DFT results

compound; case; method; Zr Bader charge q (ground state) [e]; change in Zr Bader charge relative to the perfect crystal [e]
m-zirconium dioxide; complex of a hydrogen interstitial and lanthanum on the zirconium site, charge -2, atom: Zr with 7 O at 1.99 to 2.33 Å and 1 H at 2.10 Å, 2.1 Å from the defect; DFT (r2SCAN); 2.59; -0.07